Calculated properties

1. Al1 Au5 Pd6 (Immm), neutral vacant Pd site (VPd) (next to 1 Al, 7 Au and 5 Pd), 24 atoms/cell: r²SCAN average nearest-neighbor outward relaxation at the defect site -0.059 angstrom, max. displacement of host atoms 0.246 angstrom
2. Mg2Sn2P3As (C2), In substituting for Mg, 1 in 12: r2SCAN+rVV10 (remark: doubtful) substitution energy 1.6 eV
3. H2 I1 Na1 (P21/m), substitutional Te impurity at the I site (TeI), 1 out of 8: DD-RSH-CAM (remark: doubtful) calculated widest gap in the density of states around EF 3.102 eV
4. Hf1 S4 Se2 Sn2 (C2/m), two-dimensional crystal, 3-layer: PET-OMat-S+D3(BJ) (machine-learned potential) cleaving energy 0.4 J m⁻²
5. Ba3 Bi2 Li3 Sb1 (P-62m): GGA-PBEsol θD^el 184.6 K
6. In3 N2 P1 (Cc), neutral O at an interstitial site (O(i)), 36-atom cell, chemical potentials of the pure elements: HSE (remark: doubtful: it includes the strain energy of another functional's geometry) ΔEf -0.9 eV
7. Ni6 P4 Sc1 (P-6m2), neutral Ni-on-P antisite defect (NiP) (9-fold site), 33-atom cell, chemical potentials of the pure elements: HSE (remark: doubtful: it includes the strain energy of another functional's geometry) ΔEf 2.0 eV
8. Cr1 Ge3 Ti4 (1 0 1) surface (I4/mcm), film thickness 11.0 Å: GGA-PBEsol (remark: doubtful) nearest-neighbor distance averaged over all atoms 2.519 angstrom, extent of the slab's atomic coordinates along the surface normal 9.796 angstrom, minimum distance between any two atoms 2.260 angstrom